Calculations on a neutral P atom on N's site in clean (2×2)-reconstructed AlN(000-1) with aluminum adatoms (1.00 nm² cell) with r²SCAN+rVV10 (remark: this method missed its lab check) yield a ΔE(5 → 1, adatom-bearing site) for segregation between atomic layers (negative if favourable) of -2.66 eV, a segregation energy from the fifth atomic layer to a threefold top-layer site (negative if favourable) of -1.91 eV and a segregation energy E_seg in the third atomic layer relative to the fifth (negative if favourable) of -1.57 eV.

Calculations on a neutral S atom on N's site in clean (2×2)-reconstructed GaN(000-1) with gallium adatoms (1.05 nm² cell) with rev-vdW-DF2//r²SCAN+rVV10 (remark: r2SCAN+rVV10 missed its lab check; the polar slab has an unscreened field; the reference has a trapped carrier, so it depends on that one's depth) yield a ΔE(5 → 1, adatom-bearing site) for segregation between atomic layers (negative if favourable) of -1.59 eV, a segregation energy from the fifth atomic layer to a threefold top-layer site (negative if favourable) of -1.64 eV and a segregation energy E_seg in the third atomic layer relative to the fifth (negative if favourable) of -1.08 eV.